A self-trapped hole in BaCl2·H2O (space group Pnma) was studied in r²SCAN, where its trapping energy equals 1.04 eV, its level above valence band equals 3.03 eV, its distortion energy equals 1.99 eV and its hopping barrier equals 0.35 eV.
Within r²SCAN, the (112̄0) surface of hexagonal AgLa₃GeS₇ (space group No. 173) (outermost layer La, subsurface S, from the bulk band edges) is found to have an ionization energy of 4.45 eV.